{"formula": "rhombohedral ZnAlAsS", "sg": "R3m, No. 160", "xc": "HSEsol", "calculated lowest direct bandgap [eV]": 2.17, "crystal density [g cm⁻³]": 3.95, "ΔE vs. competing phases [meV per atom]": 5}
{"formula": "huntite-type NdGa₃(BO₃)₄", "xc": "DFT-HSE06", "remark": "4f levels left out", "calculated E_gap [eV]": 6.8}
{"formula": "hexagonal MnBe₂", "sg": "P6₃/mmc, No. 194", "xc": "DFT-r2SCAN", "formation energy from the elements [eV/atom]": -0.2}
{"formula": "triclinic Li₈Fe₄O₁₁", "sg": "P1, No. 1", "xc": "r2SCAN+U", "total magnetic moment per atom [μB/atom]": 0.0}
{"formula": "monoclinic Ge₂Te₃", "sg": "C2, No. 5", "xc": "DFT-r2SCAN", "total magnetic moment per atom [μB/atom]": 0.0}
{"formula": "rhombohedral RbNa₂YI₆", "sg": "R3, No. 146", "xc": "r2SCAN+rVV10", "G [GPa]": 5, "Young's modulus of elasticity [GPa]": 14}
{"formula": "orthorhombic Ta₃MnB₃", "sg": "Cmcm, No. 63", "xc": "DFT-r2SCAN", "maximum local moment m_max [μB]": 1.80, "saturation magnetization [T]": 0.26, "magnitude of the spin polarisation P at the Fermi energy [%]": 1, "energy gain of the FM state over the most stable alternative spin configuration [meV per magnetic atom]": 4}
{"formula": "orthorhombic AgSbS", "sg": "Pnma, No. 62", "xc": "r2SCAN+rVV10", "bulk elastic modulus [GPa]": 50}
{"formula": "orthorhombic Ca₂Sb₂O₇", "sg": "Imma, No. 74", "xc": "DFT-HSE06", "calculated E_gap [eV]": 3.8, "expt.": "band gap = 3.9 eV (weberite)"}
{"formula": "monoclinic ZrSi₂O₆", "sg": "C2/c, No. 15", "xc": "DFT-r2SCAN", "formation energy from the elements [eV/atom]": -3.2}
{"formula": "orthorhombic C₄N₄S₃", "sg": "Pbcn, No. 60", "case": "(011) facet", "xc": "r2SCAN+rVV10", "specific surface energy [J/m^2]": 0.2}
{"formula": "cubic MgPt", "sg": "P2₁3, No. 198", "xc": "DFT-r2SCAN", "V/N [Å³/atom]": 16}
{"formula": "pseudobrookite-type Sc₂TiO₅", "xc": "DFT-r2SCAN", "bulk elastic modulus [GPa]": 176}
{"formula": "rhombohedral AsTe₃", "sg": "R3̄m, No. 166", "xc": "r2SCAN+rVV10", "bulk elastic modulus [GPa]": 62}
{"formula": "tetragonal MnCo", "sg": "P4/mmm, No. 123", "xc": "revTPSS", "crystal density [g cm⁻³]": 8.89, "total density of states (TDOS) at EF [per eV per atom]": 0.57}
{"formula": "hexagonal Pt₂Bi₃", "sg": "P6₃/mmc, No. 194", "case": "(0001) facet", "xc": "DFT-r2SCAN", "electron work function [eV]": 4.1}